Simulation summary

compound, space group, case, method, remark, result
BaIr2O6, "P-31m, #162", -, DFT-r2SCAN, -, formation energy -1.41 eV/atom
Ba4SiGeO4Se4, Pm, -, DFT-r2SCAN, -, density 5.174 g/cm³; mean distance to the nearest neighbour 2.186 Å; lattice constant a 6.766 Å; lattice constant b 6.294 Å; lattice constant c 8.144 Å; β of the conventional cell 107.6 °
scandium niobate (ScNbO4), "Cmc21, #36", (001) plane strained biaxially by +0.8%, HSEsol, without LO-TO splitting, highest zone-center phonon 985 cm-1
YRbO2, "R-3m, #166", -, DFT-r2SCAN, -, onset of strong absorption (10 per μm) 4.843 eV; reflectance at 589 nm 9.509 %; refractive index at 589 nm 1.885; extinction coefficient at 589 nm 0.096; refractive index at 193 nm 2.065; extinction coefficient at 193 nm 0.593